{"compound": "amorphous InGaZnO4 with a low mass density of 5.53 g cm⁻³", "system": "O atom (neighbours Zn at 1.91 Å (which has 4 O), Zn at 2.04 Å (4 O), In at 2.18 Å (6 O), In at 2.25 Å (5 O)), pristine, quenched model 1, 1 eV broadening, energies calibrated against the measured ZnO peak", "method": "r2SCAN with a full core hole", "remark": "not checked against measurements; a learned potential made the glass", "O K-edge absorption cross section at the 1st of 5 peaks [Mb]": 0.83, "σ_peak (O K-edge, 2nd of 5 peaks) [Mb]": 0.90, "O K-edge XANES peak cross-section (peak 3 of 5) [Mb]": 0.65, "O K-edge absorption cross section at the 4th of 5 peaks [Mb]": 0.50, "O K-edge absorption cross section at the 5th of 5 peaks [Mb]": 0.37}